Computed values

[LDA] cubic AlCoMnNb [F-43m], -1.5% biaxial strain in the (001) plane, other dimensions held (remark: without LO-TO splitting): highest phonon wavenumber at q = 0 (without LO–TO splitting) = 366 cm^-1
[PET-OMat-S (machine-learned potential)] tetragonal SnGeSi₁₄ [P-42m] (remark: without LO-TO splitting): highest phonon wavenumber at q = 0 (without LO–TO splitting) = 486 cm^-1
[PET-MAD-S 1.6 (machine-learned potential)] cubic PtRbCsCl₆ [F-43m] (remark: without LO-TO splitting): highest phonon wavenumber at q = 0 (without LO–TO splitting) = 333 cm^-1
[GGA-PBE] SnGeO4 [Cmmm], +0.75% shear strain between [010] and [001] (remark: without LO-TO splitting): highest phonon wavenumber at q = 0 (without LO–TO splitting) = 744 cm^-1